Simulation summary

crystal, space group, case, functional, remark, ionization energy [eV]
Pb3S2Te, C2/c, "(010) slab, 13.0 Å thick", LAK, -, 4.8
RbHgBr3, C2/m, "(001) surface, 20.4 Å film", N12-SX, -, 6.8
barium bismuth oxide BaBi2O6, P-31m, "(10-11) slab, 3.7 Å thick", DFT (PBEsol), -, 6.4
CaInClBr2, Cmcm, "(110) slab, 12.2 Å thick", DFT (r2SCAN), -, 6.0
Cd2OS, Cmc21, "(110) slab, 10.5 Å thick", DFT (r2SCAN), "doubtful: the cells may differ in a second way, such as a distortion that only some of them made, so their differences needn't come from the stated change", 5.9
chromium gallium selenide CrGaSe3, Cmc21, "two-dimensional (2D) nanosheet, 1L", r²SCAN+rVV10, -, 5.9
CsRbY2Se4, P-6m2, "(11-20) surface, 4.2 Å film", N12-SX, -, 5.4
Zn6S5Se, P31m, "(10-10) slab, 17.2 Å thick", DFT (r2SCAN), -, 6.2
BaAs3, P21/c, "(001) surface, 8.5 Å film", DFT (PBEsol), -, 3.7
bismuth sulfide Bi2S3, R-3c, "(0001) slab, 9.3 Å thick", DFT (PBEsol), -, 4.8
ordered Cd0.4Zn0.6S0.2Te0.8, R3m, "(11-20) slab, 8.6 Å thick", DFT-LDA, -, 5.5
silver manganese fluoride Ag3MnF7, -, "slab cut parallel to the (010) plane, approximately 11 Å thick, indexed in the ordered unit cell, with Cu on the outermost Ag sites", vdW-DF2, -, 6.5
ordered InAs0.5Sb0.5, Pmc21, "(110) slab, 7.7 Å thick", HSEsol, -, 5.2
CdHgAsBr, Pmma, "two-dimensional (2D) nanosheet, 1L", r²SCAN+D3(BJ), -, 5.8
Zn2GaNO2, Cmc21, "(100) surface, 9.6 Å film", r²SCAN+D4, -, 5.7
CaF2-type UN2, -, "(111) slab, 18.1 Å thick", mTASK, -, 5.1
ordered Cd0.75Hg0.25S0.5Te0.5, P3m1, "(11-20) slab, 4.4 Å thick", DFT (r2SCAN), -, 5.9
ordered Cd0.2Zn0.8S0.4Se0.6, R3m, "(11-20) slab, 7.9 Å thick", HISS, -, 6.8
scandium silver selenide ScAgSe2, P212121, "(001) slab, 13.1 Å thick", optPBE-vdW, -, 6.1
cadmium oxide CdO, P63/mmc, "(10-11) slab, 8.2 Å thick", sX-LDA, doubtful: this k-mesh is coarse for a metal, 7.0
Pb4SnSe2Te3, Imm2, "(100) slab, 8.9 Å thick", optB88-vdW, -, 4.8
Sb2SeTe2, -, sheet, DFT (r2SCAN), -, 5.3
GaAl3N3As, P3m1, "(11-20) slab, 8.2 Å thick", hybrid DFT (HSE06), -, 4.5
sodium tin selenide Na4SnSe4, P-421c, "(001) slab, 14.5 Å thick", rVV10, -, 5.7